compound & symmetry & case & theory & remark & result \\
\hline
ordered SbP1.5As0.5Ga & Pm, no. 6 & - & GGA-PBEsol & - & formation energy from the elements 0.01 eV/atom \\
BaB6 & Pm-3m & -2.4% biaxial strain in the (110) plane & GGA-PBEsol & - & calculated energy band gap 0.00 eV \\
ordered Sc0.5In0.5N & P4/mmm, no. 123 & uniaxial strain ε = +1.2% along [110] & GGA-PBEsol & without LO-TO splitting & highest-frequency Γ mode without LO–TO splitting 513 cm^-1 \\
zinc orthostannate & Pbam, no. 55 & ε_biax = +0.5% in the (001) plane & PET-OMAD-S (machine-learned potential) & - & total energy per atom referenced to zero strain 0.447 meV/atom; average in-plane stress (tensile positive) 1.231 GPa \\